{"formula": "O-covered Ir(111) (0.25 ML, fcc sites, 2×2)", "case": "surface Ir atom (bonded to O and 9 Ir, and to Sn of the adsorbate; 1.1 Å below the adsorbate-free surface's top heavy atom) beside intact adsorbed SnCl4, areal coverage of 0.98 per square nanometer", "xc": "r²SCAN+rVV10", "remark": "at best metastable, as a reacted form is lower", "Ir–O bond length [Å]": 2.09, "lower end of the Ir–Ir bond-length range [Å]": 2.61, "length of the longest iridium–iridium bond [Å]": 2.93, "distance from surface Ir to the bonded Sn atom of the adsorbate [Å]": 2.60}